Ag2InGaTe4 (space group I-42m), (100) surface, 12.5 Å film by r2SCAN -> ionization potential 4.81 eV
Pd3Cu (space group P63/mmc), (0001) surface, 6.7 Å film by PBEsol+SOC -> work function 5.33 eV